[HSE06-D3(BJ)//r2SCAN+rVV10] hydroxylated α-Al2O3(0001) slab carrying 5.1 terminal OH and 5.1 bridging OH groups per square nanometre, reaction O-H* + AlCl3 → O-AlCl2* + HCl (first ligand exchange), 1.37 nm² cell (remark: not checked against measurements; includes a rearrangement of the surface; other bonds change too): adsorption energy before reaction (negative if bound) = -2.74 eV
[rev-vdW-DF2//r2SCAN+rVV10] SiO2(101) surface (α-cristobalite) bearing 4.9 OH/nm² as single silanols, reaction O-SiHCl2* + O3 → O-SiCl2(OOOH)* (oxidant's insertion; following O-H* + SiHCl3 → O-SiHCl2* + HCl; the grafted Si is bonded to one O of the surface), 1.63 nm² cell (remark: not checked against measurements): adsorption energy before reaction (negative if bound) = -0.22 eV, reaction energy (from the separated reactants to the product) = -3.19 eV, reaction energy (from the separated reactants to the product, at the best site found) = -3.46 eV
[RPBE//r2SCAN+rVV10] slab of Si(110) whose top-layer atoms are each capped with one H, etch step I2(g) → I (on the site's neighbour I) + I (on the site's neighbour Si), with the surface's Si-Si (the named bond) parted (the first reaction of I2 near the Si-Si chain bond of (*Si)(*SiH)SiI2; once the site has reacted with 1 HI), 1.25 nm² cell (remark: not checked against measurements): adsorption energy before reaction (negative if bound) = -0.03 eV, reaction energy (from the separated reactants to the product) = 0.82 eV
[HSE06-D3(BJ)//r2SCAN+rVV10 with a ωB97M-V cluster correction] Ge(100)-(2×1), with one H on each dimer atom, etch step (*Ge)2(*GeH)Ge• + COF2(g) → (*Ge)2(*GeH)GeF + COF(g) (the dangling bond taking F from COF2), 1.28 nm² cell (remark: not checked against measurements): adsorption energy before reaction (negative if bound) = -0.22 eV, reaction energy (from the separated reactants to the separated products) = 0.51 eV, reaction energy (from the separated reactants to the adsorbed products, before desorption) = 0.23 eV, desorption energy of the gaseous product = 0.28 eV
[RPBE//r2SCAN+rVV10] hydroxylated rutile SnO2(110), with 4.7 terminal OH and 4.7 bridging OH per nm², reaction O-Sn(OMe)3* + H2O → O-Sn(OH)(OMe)2* + MeOH (co-reactant's ligand exchange; following O-H* + Sn(OMe)4 → O-Sn(OMe)3* + MeOH; the grafted Sn is bonded to one O and one OH of the surface), 1.29 nm² cell (remark: not checked against measurements; sensitive to the slab's thickness; the starting surface has a lower form): adsorption energy before reaction (negative if bound) = -0.29 eV, reaction energy (from the separated reactants to the separated products) = -0.15 eV, reaction energy (from the separated reactants to the separated products, at the best site found) = -0.18 eV, reaction energy (from the separated reactants to the adsorbed products, before desorption) = -0.02 eV, desorption energy of the gaseous product = -0.13 eV
[rev-vdW-DF2//r2SCAN+rVV10] adsorbate-free InN(10-10), reaction In(CH3)3(g) → In(CH3)2* + CH3* (dissociative adsorption; In(CH3)2 goes to the N atom and CH3 to the In atom) at two top atoms that face each other across a trough (bare In and bare N), 1.61 nm² cell (remark: not checked against measurements): adsorption energy before reaction (negative if bound) = -1.62 eV, reaction energy (from the separated reactants to the product) = -1.90 eV
[RPBE//r2SCAN+rVV10] bare Co(0001), reaction WCl5 → WCl4* + Cl* (dissociative adsorption), 0.84 nm² cell (remark: not checked against measurements; its electronic state is in doubt): adsorption energy before reaction (negative if bound) = -1.58 eV, reaction energy (from the separated reactants to the product) = -1.63 eV, reaction energy (from the separated reactants to the product, at the best site found) = -2.02 eV
[ωB97M-V//r2SCAN+rVV10] OH-covered wurtzite ZnO(0001) with 5.6 bridging OH groups per nm², reaction O-H* + In(acac)3 → O-In(acac)2* + Hacac (first ligand exchange), 1.08 nm² cell (remark: not checked against measurements; a bond of the adsorbed molecule has already changed; the polar slab has an unscreened field): adsorption energy before reaction (negative if bound) = -2.83 eV